Computed values

Within r2SCAN meta-GGA, Li<sub>2</sub>AgSn<sub>2</sub> in I4<sub>1</sub>/amd, no. 141 is found to have a flat-surface solar absorptance of 28 %, a plasmonic quality factor −ε<sub>1</sub>/ε<sub>2</sub> at 633 nm of 0.70, an optical reflectance for 633 nm light of 71 %, a visible light transmittance of a film 10 nm thick of 24 %, an absolute reflectance anisotropy between polarizations at 633 nm of 13 points and an ω<sub>p</sub>,mid/ω<sub>p</sub>,max (principal values) of 1.
Within r2SCAN meta-GGA, Ir<sub>4</sub>BeAl<sub>3</sub> in Im-3m, no. 229 is found to have a ρ<sub>ph</sub>(300 K) along the best-conducting direction (r2SCAN) of 1.88 μΩ cm, a ρ<sub>max</sub>/ρ<sub>min</sub> over crystal directions in r2SCAN of 1, a r2SCAN electron-phonon resistivity at 77 K in the Ziman approximation of 0.24 μΩ cm, a temperature coefficient of resistivity (TCR) due to electron-phonon scattering at room temperature, calculated with r2SCAN of 0.402 % per K, a Drude mean free time of electrons at room temperature from the r2SCAN functional of 69.0 fs and an intraband plasma energy at the r2SCAN level of 6.15 eV.